DFT results

According to optB88-vdW//rev-vdW-DF2, SiI<sub>3</sub>OCH(CH<sub>2</sub>N(CH<sub>3</sub>)<sub>2</sub>)(CH<sub>3</sub>) on the Ni/Si-terminated (010) surface of NiSi (axes b < a < c) (remark: the same calculation in rev-vdW-DF2 missed its lab check; the surface itself rearranges) has a surface binding energy of the adsorbate, E<sub>b</sub> (negative if bound) of -1.83 eV and a formation energy (against CH4(g), NH3(g), H2O(g), SiH4(g), HI(g) and H2(g)) of -0.38 eV. According to HSE06 on r2SCAN+rVV10 geometries, wurtzite Al0.67Sc0.33N with Y on 16.7% of the cation sites ((0001) film at -2% biaxial strain, one quasi-random Al24Sc16Y8N48 cell, uniform polarization reversal through the layered hexagonal structure) has a theoretical band gap (at the transition state) of 2.04 eV.